Computed values

crystal & symmetry & case & method & remark & result \\
\hline
Zr3CoAl3Sn2 & P-62m & (10-10) surface, 12.1 Å film & HSEsol & - & net spin moment 0.11 μB per atom \\
(101̄0)-oriented Ga₆P₅As surface & P31m & 11.6 Å film & HISS & - & electron affinity 3.65 eV \\
Ag₄CoIr₃Te₈ & R3̄m & - & PBEsol & - & volume per atom 26.3 Å³ per atom \\
NiAl₂O₄ & I4₁/amd & substitutional Ta impurity at the Ni site, 1 in 4 & LDA & doubtful: it includes the strain energy of another functional's geometry & substitution energy -2.26 eV \\
NiAgCu2 & R-3m & (11-20) surface, 3.9 Å film & PBEsol+DMFT & - & maximum dynamically screened moment of a d shell in the paramagnetic state 0.608 μB; largest instantaneous d-shell magnetic moment 1.017 μB; m*/m_band 2.604 \\
(110)-oriented Ti₄RuCoCu₂ surface & P4mm & 10.8 Å film & r2SCAN & doubtful & workfunction 4.37 eV \\
Mo3Al2C & P4132 & Zr substituting for Mo, 1 in 12 & MS0 & doubtful: it includes the strain energy of another functional's geometry & substitution energy -1.06 eV \\
Au₅AgGa₂ & I4/mcm & neutral Au monovacancy (6-fold site), 32-atom cell & HSEsol & - & DOS near EF (about ±0.4 eV) 0.221 states/eV per atom \\
Sr3AsSb & Pmmn & S substituting for As, 1 in 6 & PBEsol & doubtful: the moment doesn't fit the electron count, so bands are partly filled on this k-mesh & computed widest DOS gap near the Fermi level EF 0.748 eV; computed electronic gap between occupied and empty levels 0.000 eV \\
In3Ga3AlAs7 & Cm & Zn substituting for Ga (site 2 of 3), 1 in 9 & HSE06 & doubtful: it includes the strain energy of another functional's geometry & substitution energy 1.00 eV \\
SrPdTe & I4₁md & - & PET-OMAD-S (machine-learned potential) & without LO-TO splitting & top zone-centre optical mode 194 cm⁻¹ \\
PrFe₂Si₂ & I4/mmm & - & r2SCAN & doubtful: it relaxed to a cell whose proportions differ from the given one's by over 8% & formation energy per atom -0.53 eV per atom \\